## tetragonal RhV2Ta (P42/mmc)
r2SCAN meta-GGA results
ε′(633 nm): -9.5
imaginary permittivity ε″ at 633 nm: 43

## monoclinic VAl2La3O9 (C2/m)
r2SCAN+U results
average Bader charge of La: 2.15 e
average Bader charge of Al: 2.60 e
average Bader charge of V: 1.94 e
average Bader charge of O: -1.51 e

## TaNi4Zn3 (P4/mmm)
r2SCAN meta-GGA results
volume: 12.2 Å³/atom

## monoclinic PuGaK2Br6 (P21/c)
r2SCAN+U results
Ga NQCC (absolute value): 1.70 MHz
highest NQR transition frequency for Ga: 0.941 MHz

## triclinic Ga3Zn2Ag3 (P-1)
r2SCAN meta-GGA results
elastic stiffness constant C44: 20.1 GPa
elastic stiffness constant C55: 27.4 GPa
elastic stiffness constant C66: 14.9 GPa
elastic stiffness constant C14: -0.2 GPa
elastic stiffness constant C15: 10.3 GPa
elastic stiffness constant C16: 18.1 GPa

## NbNi3Al2 (P4/mmm)
r2SCAN meta-GGA results
remark: metallic, and in good metals electrons carry most of the heat
B/G ratio: 2.31
longitudinal sound velocity: 6.44 km s⁻¹
S-wave velocity V_S: 3.38 km s⁻¹
mean sound velocity v_m: 3.78 km s⁻¹
θ_D: 485 K
κ_L,min: 1.4 W/m-K

## tetragonal GaZrAu2 (I4/mmm)
r2SCAN meta-GGA results
absorption cross section per unit volume of a small sphere in water from 400 to 700 nm: 15 μm²/μm³
absorption cross section per unit volume of a small sphere in water from 700 to 1350 nm: 4.4 μm²/μm³

## orthorhombic Al5Pd2Y (Immm)
r2SCAN meta-GGA results
bulk modulus B: 109 GPa